Calculated properties

RPBE-D3//r²SCAN+rVV10 gives SiMe3(NHSiMe3) adsorbed on chlorinated rutile TiO2(110), with 2.6 terminal Cl and 2.6 bridging Cl per nm² (molecular adsorption, coverage 0.87 nm⁻²) (remark: not checked against measurements; depends on the slab's thickness) an electronic adsorption energy ΔE_ads, exothermic negative of -0.92 eV.

RPBE//rev-vdW-DF2 predicts that Mo((CH3)3CN)2Cl2 adsorbed on Mo(110) precovered with 11.4 H per nm² (surface cell area 1.75 nm²) (remark: the same calculation in rev-vdW-DF2 missed its lab check on clean surfaces) has an adsorbate binding energy (negative = attractive) of -0.88 eV.

RPBE-D3//r²SCAN+rVV10 predicts that SiMe2(NMe2)2 adsorbed on aminated monoclinic HfO2(001), with 3.8 bridging NH2 and 3.8 bridging OH per nm² (molecular adsorption, coverage 0.95 nm⁻²) (remark: not checked against measurements; the surface is metastable, as it has a lower form) has an electronic adsorption energy ΔE_ads, exothermic negative of -0.85 eV.

r²SCAN+rVV10//rev-vdW-DF2 gives SiH2Cl2 adsorbed on Si-terminated IrSi(011) (axes b < a < c) carrying 19.1 preadsorbed Ir per nm² (surface cell area 1.57 nm²) (remark: the same calculation in rev-vdW-DF2 missed its lab check on clean surfaces; the surface itself rearranges; it may split as it lands) an adsorbate binding energy (negative = attractive) of -0.89 eV.